First-principles data

A neutral titanium vacancy (V_{Ti}) (11-fold site) in Ni4P4Ti5 (P-1, #2) (26-atom supercell, elemental reference states) was studied in BEEF-vdW (remark: doubtful: it includes the strain energy of another functional's geometry), where its formation energy E_f equals 3.09 eV.

Within PBEsol, a neutral N interstitial in Mg4ZrNb3N8 (R-3m) (32-atom cell, from the pure elements) is found to have a formation energy E_f of 3.10 eV.

A neutral hydrogen interstitial (H_{i}) in Se2TeZn3 (C222, #21) (24-atom supercell, elemental reference states) was studied in r2SCAN, where its formation energy E_f equals 2.16 eV.

A neutral zinc-on-cadmium antisite (Zn_{Cd}) in ordered Cd0.25Zn0.75Se (Pmm2, #25) (32-atom supercell, elemental reference states) was studied in LDA (remark: doubtful: it includes the strain energy of another functional's geometry), where its formation energy E_f equals -0.14 eV.

A neutral gallium vacancy (V_{Ga}) in GaPtZr (P6_3/mmc, #194) (36-atom supercell, elemental reference states) was studied in HSE06 (remark: doubtful: it includes the strain energy of another functional's geometry), where its formation energy E_f equals 2.75 eV.

A neutral Cl vacancy in a sheet of AlOCl (24-atom cell, from the pure elements) was studied in PBEsol, where its formation energy E_f equals 3.68 eV.

A neutral gold-on-strontium antisite (Au_{Sr}) in AuCoNSr2 (P4/mmm, #123) (30-atom supercell, elemental reference states) was studied in PET-OMat-S (machine-learned potential), where its formation energy E_f equals 2.12 eV.

Within LDA, a neutral Cu vacancy in LaCu2F8 (I422) (33-atom cell, from the pure elements) (remark: doubtful: it includes the strain energy of another functional's geometry) is found to have a formation energy E_f of 6.42 eV.